DFT results

According to WC, GaAlNSb (space group P-6m2) has an average Fermi velocity of 3.027 10⁵ m/s.
According to PET-MAD-S 1.6 (machine-learned potential), AlB5P6 (space group Amm2) (remark: doubtful: it includes the strain energy of another functional's geometry) has a formation energy from the elements of 0.1 eV atom⁻¹.
According to PBEsol, BST50 (space group Pmm2) has a ρ<sub>calc</sub> of 5.623 g/cc, a mean nearest-neighbour (NN) spacing of 2.078 angstrom, a unit-cell parameter a of 3.933 angstrom, a unit-cell parameter b of 7.860 angstrom, a unit-cell edge length c of 3.980 angstrom and an average Sr-site bond length (8 nearest neighbors) of 2.715 angstrom.
According to PBE, SnGeSiN4 (space group Pm) (+3% biaxial strain in the (100) plane) has a hole effective mass (harmonic mean over directions) of 1.381 m₀, an E<sub>strained</sub> − E<sub>unstrained</sub> of 19.41 meV/atom and an average in-plane stress (σ<sub>xx</sub> + σ<sub>yy</sub>)/2 (tensile > 0) of 7.801 GPa.
According to MACE-MPA-0 (machine-learned potential), Ni<sub>3</sub>Pd<sub>3</sub>Sb<sub>2</sub> (nickel palladium antimonide) (space group I-4m2) has a softest optical mode frequency at q = 0 (negative if unstable) of 55.51 cm-1.
At the HSE06@PBE level, zinc blende magnesium selenide (space group F-43m) shows a calculated lowest direct bandgap of 3.555 eV. Experimentally, MgSe (F-43m) has a band gap of 4.05 eV (zinc blende, 300 K).
According to r²SCAN, B2 AuZn has an average DOS within approximately ±0.2 eV of the Fermi level of 0.223 states/eV per atom and an average Fermi velocity of 15.49 10⁵ m/s.
According to PBEsol, CrPtTe<sub>4</sub> (chromium platinum telluride) (space group P-3m1) has a magnetic moment of 0.5 Bohr magnetons per atom.